{"compound": "hydroxylated α-Al2O3(0001), with 15.3 bridging OH per nm²", "system": "surface O atom (bonded to 2 H and 2 Al; donating an H bond to I, donating 2 H bonds to O; level with the adsorbate-free surface's top heavy atom) beside reacted HI (split into I (with no bond to the surface) and H (on O)), coverage 0.73 per nm²", "method": "PBEsol ΔSCF on r2SCAN+rVV10 geometries", "remark": "its lab check passed, but had no case like this; other products may be lower", "O 1s core-electron binding energy (CEBE) from the adsorbate-free substrate's vacuum level on a scale anchored to one measured line [eV]": 537.41, "O 1s chemical shift referenced to the substrate's own O 1s line [eV]": 3.07}
{"compound": "(101) face of alpha-cristobalite SiO₂ carrying 4.9 hydroxyls per square nanometre as single silanols", "system": "O atom (in CH4GaO; bonded to H and Ga; accepting an H bond from O) of the adsorbed product of the step O-GaMe2* + H2O → O-GaMe(OH)* + CH4 (earlier: GaMe3 binds at O-H and loses Me as CH4), coverage 0.61 × 10¹⁴ cm⁻²", "method": "PBEsol ΔSCF on r2SCAN+rVV10 geometries", "remark": "its lab check passed, but had no case like this; the product may have lower forms", "O 1s core-electron binding energy (CEBE) from the adsorbate-free substrate's vacuum level on a scale anchored to one measured line [eV]": 537.75, "O 1s chemical shift referenced to the substrate's own O 1s line [eV]": -0.20}
{"compound": "hydroxylated m-HfO₂(-111) surface with terminal OH, bridging OH and H₂O coverages of 2.3, 2.3 and 2.3 nm⁻²", "system": "O atom (in C2H3O2; bonded to C; accepting 3 H bonds from O) of reacted acetic acid (split into C2H3O2 (on Hf) and H (on O)), coverage 0.76 × 10¹⁴ cm⁻²", "method": "r2SCAN ΔSCF on r2SCAN+rVV10 geometries", "remark": "its lab check passed, but had no case like this; other products may be lower", "O 1s core-electron binding energy (CEBE) from the adsorbate-free substrate's vacuum level on a scale anchored to one measured line [eV]": 536.67, "O 1s chemical shift referenced to the substrate's own O 1s line [eV]": 1.94, "O 1s initial-state shift vs. the substrate line [eV]": 0.78, "final-state contribution to the O 1s core-level shift relative to the substrate peak [eV]": 1.16}